We ran DFT (PBEsol) on Ni4Ga2Ge5 (0001) (space group No. 166) (treated as non-magnetic) and found that its surface energy is 0.9 J m⁻².
We ran r2SCAN+rVV10 on the (210) surface of Ba2PdGeO6 (space group Fm-3m) and found that its surface energy is 1.2 J m⁻².
We ran r2SCAN meta-GGA on SrLa2O3S (11-20) (space group No. 160) and found that its surface energy is 0.9 J m⁻².
We ran r2SCAN meta-GGA on Ti4CuAu3 (011) (space group No. 25) and found that its surface energy is 1.8 J m⁻².
We ran r2SCAN+rVV10 on ordered In0.5Al0.5Sb (112) (space group No. 115) and found that its surface energy is 0.6 J m⁻².
We ran r2SCAN meta-GGA on Ti4Co7Si4 (211) (space group No. 215) and found that its surface energy is 2.7 J m⁻².
When BiCuO2 (010) (space group No. 15) is calculated with r2SCAN+U+rVV10, the surface energy is 0.3 J m⁻².
We ran r2SCAN meta-GGA on Sc2CSe (0001) (space group No. 194) and found that its surface energy is 1.3 J m⁻².